With r2SCAN, we obtain for Mn4GaGeC2 (P-6m2) an imaginary part of the interband dielectric function at 0.5 eV of 44, an imaginary part of the interband dielectric function at 0.75 eV of 36, an imaginary part of the interband dielectric function at 1 eV of 31, an imaginary part of the interband dielectric function at 1.25 eV of 26, an imaginary part of the interband dielectric function at 1.5 eV of 27 and an imaginary part of the interband dielectric function at 2 eV of 25.

Calculations on YNi6Si4 (P-6m2) with r2SCAN yield an imaginary part of the interband dielectric function at 0.5 eV of 69, an imaginary part of the interband dielectric function at 0.75 eV of 49, an imaginary part of the interband dielectric function at 1 eV of 26, an imaginary part of the interband dielectric function at 1.25 eV of 21, an imaginary part of the interband dielectric function at 1.5 eV of 16 and an imaginary part of the interband dielectric function at 2 eV of 18.